When Y2Pt3PdGa2 in P3m1 is calculated with TPSS, the D(E) averaged from about 0.2 eV below to about 0.2 eV above E<sub>F</sub> is 0.499 states/eV per atom. We ran rSCAN on Pt<sub>3</sub>Zn in I4/mmm, #139 and found that its D(E) averaged from about 0.2 eV below to about 0.2 eV above E<sub>F</sub> is 1.092 states/eV per atom and its mean Fermi speed is 2.693 10⁵ m/s. When BaCaGa in I4mm is calculated with HISS+SOC, the D(E) averaged from about 0.2 eV below to about 0.2 eV above E<sub>F</sub> is 0.677 states/eV per atom and the mean Fermi speed is 4.547 10⁵ m/s. When Ti<sub>3</sub>Pt<sub>4</sub> in I4/mmm, #139 is calculated with GGA-PBEsol, the D(E) averaged from about 0.2 eV below to about 0.2 eV above E<sub>F</sub> is 0.789 states/eV per atom, the VRH shear modulus G is 59.30 GPa, the Hill Young's modulus E<sub>H</sub> is 161.6 GPa, the stiffness matrix element C11 is 223.2 GPa, the stiffness matrix element C12 is 197.9 GPa and the stiffness matrix element C13 is 152.4 GPa. We ran optB86b-vdW on NiCu<sub>2</sub>Zn in P4/mmm, #123 and found that its D(E) averaged from about 0.2 eV below to about 0.2 eV above E<sub>F</sub> is 0.283 states/eV per atom and its mean Fermi speed is 6.582 10⁵ m/s. We ran SCAN+rVV10 on Au<sub>2</sub>AgGa in P4/mmm, #123 (in the Pd<sub>2</sub>AgGa lattice) and found that its D(E) averaged from about 0.2 eV below to about 0.2 eV above E<sub>F</sub> is 0.232 states/eV per atom and its mean Fermi speed is 11.43 10⁵ m/s. When Mg5Au in P4/mmm is calculated with GGA-PBEsol, the D(E) averaged from about 0.2 eV below to about 0.2 eV above E<sub>F</sub> is 0.368 states/eV per atom, the free-carrier plasma energy averaged over all directions is 7.467 eV, the intraband plasma energy for polarisation parallel to the basal plane is 7.567 eV, the bare c-axis plasma frequency ω<sub>p</sub>,c is 7.264 eV, the product of resistivity and electron mean free path, averaged over directions is 10.02 10⁻¹⁶ Ω m² and the ab-plane ρ × λ is 9.704 10⁻¹⁶ Ω m². When Sc<sub>3</sub>N<sub>2</sub> in P-3m1, #164 ((0001) biaxial strain, ε = +1.5%) is calculated with rSCAN, the D(E) averaged from about 0.2 eV below to about 0.2 eV above E<sub>F</sub> is 0.325 states/eV per atom. When TaPt<sub>2</sub> in Immm, #71 is calculated with r²SCAN, the D(E) averaged from about 0.2 eV below to about 0.2 eV above E<sub>F</sub> is 0.493 states/eV per atom and the mean Fermi speed is 6.414 10⁵ m/s. When CaScLi<sub>2</sub>Ga<sub>2</sub> in P-3m1, #164 ((0001) biaxial strain, ε = +4.5%) is calculated with BEEF-vdW, the D(E) averaged from about 0.2 eV below to about 0.2 eV above E<sub>F</sub> is 0.678 states/eV per atom, the strain energy is 24.95 meV atom⁻¹ and the average of the two in-plane principal stresses (tension taken as positive) is 3.925 GPa. We ran r²SCAN on AlPt<sub>2</sub>Zn<sub>2</sub>Ga<sub>2</sub> in R-3m, #166 (in the MgPt<sub>2</sub>Zn<sub>2</sub>Ga<sub>2</sub> lattice) and found that its D(E) averaged from about 0.2 eV below to about 0.2 eV above E<sub>F</sub> is 0.308 states/eV per atom. When In2BNP2 in Cm (-2.25% uniaxial strain along [001], other dimensions held) is calculated with revTPSS, the D(E) averaged from about 0.2 eV below to about 0.2 eV above E<sub>F</sub> is 0.042 states/eV per atom.